Simulation summary

According to PBE0-D3(BJ)/SMD//B3LYP-D4, the aqueous cleavage of the Si-O bond of SiF3-OB(OH)3⁻ (a cluster model of borosilicate glass) by HF with H3O⁺ (3 more waters included explicitly, 1 mol dm⁻³ etchant with its components already associated, proceeds associatively) (remark: this method missed its lab check) has a Gibbs free energy of the second intermediate (adduct) relative to the separated reactants at 25 °C of -29.1 kJ mol⁻¹. According to DFT-PBEsol, Co_i in o-hafnium oxide (Pca21, no. 29) (in the lowest-energy configuration along its migration path) (remark: the supercell may bias an open shell's anisotropy; not checked against measurements) has a lowest eigenvalue of the elastic dipole tensor in charge state 0 (positive for lattice expansion) of 9.1 eV, an intermediate eigenvalue of the elastic dipole tensor in charge state 0 (positive for lattice expansion) of 11.1 eV and an elastic dipole tensor, max. principal value (q = 0, > 0 for expansion) of 13.9 eV. According to DFT-r2SCAN, Mn on a Si site at the Si-terminated NiSi2(111)/Ti-terminated TiN(111) coincidence interface (solute substitution for Si at a distance of 2.3 Å from the interface plane, one solute per 0.88 nm², 7:12 surface-cell coincidence, 10.9° rotation, strain on TiN -2.8% and -2.8%) (remark: not checked against measurements; an idealized interface, with no sites tried inside the TiN; the solute relaxes over 1 Å off that site) has a bulk-to-segregation-site energy difference for the solute, substitutional in bulk NiSi2 as reference (negative = exothermic segregation) of 0.72 eV. According to r²SCAN ΔSCF on r²SCAN+rVV10 geometries, a surface Pt atom (bonded to H and 9 Pt, and to Si of the adsorbate; 0.2 Å above the adsorbate-free surface's top heavy atom) beside reacted SiH2I2 (split into SiH (on Pt), H (on Pt) and 2 × I (on Pt)) on clean Pt(111) (adsorbate coverage of 0.94 per nm²) (remark: its lab check passed, but had no case like this; other products may be lower) has a binding energy of the Pt 4f7/2 photoemission line (zero at the Fermi level, calibrated using one measured line) of 71.72 eV, a Pt 4f7/2 BE shift from the substrate signal of 0.66 eV, an initial-state contribution to the Pt 4f7/2 core-level shift relative to the substrate peak of 0.15 eV and a screening component of the substrate-referenced platinum 4f7/2 binding-energy shift of 0.51 eV.